First-principles data

vanadium rhenium molybdenum sulfide V₂ReMoS₈ (Pmm2, orthorhombic), neutral molybdenum on the vanadium site (Mo_V) (site 1 of 2), 24 atoms per supercell, pure elements as reference by TM (remark: doubtful: it includes the strain energy of another functional's geometry) => E_form -0.07 eV
Ag7Al (P-1), neutral H interstitial, 24-atom cell, Ag-rich by DFT (LDA) (remark: doubtful: it includes the strain energy of another functional's geometry) => E_form 0.27 eV
indium tin selenide InSnSe₃ (P1̄, triclinic), neutral missing selenium atom (VSe) (next to 2 In and 1 Sn), 30 atoms per supercell, pure elements as reference by DFT-r2SCAN => E_form 1.21 eV
Ta-Pd-Au compound Ta₂Pd₉Au (P4/mmm, tetragonal), neutral palladium on the tantalum site (PdTa), 24 atoms per supercell, pure elements as reference by DFT-r2SCAN => E_form 1.99 eV
zirconium zinc nitride Zr₈ZnN₄ (P1̄, triclinic), neutral zinc self-interstitial (Znᵢ), 26 atoms per supercell, pure elements as reference by BLYP (remark: doubtful: it includes the strain energy of another functional's geometry) => E_form 1.83 eV
Ta-Al compound Ta₂Al (I4₁/amd, tetragonal), neutral nitrogen interstitial (Nᵢ), Al-rich environment, 24 atoms per supercell by BEEF-vdW (remark: doubtful: it includes the strain energy of another functional's geometry) => E_form -0.98 eV
Zr2TiMo3N6 (P312), neutral Mo vacancy (site 1 of 3), 36-atom cell, from the pure elements by r2SCAN-L (remark: doubtful: it includes the strain energy of another functional's geometry) => E_form 1.19 eV
BaHfAs2 (P63/mmc), neutral Hf vacancy, 32-atom cell, from the pure elements by DFT-HSE06 (remark: doubtful: it includes the strain energy of another functional's geometry) => E_form 6.40 eV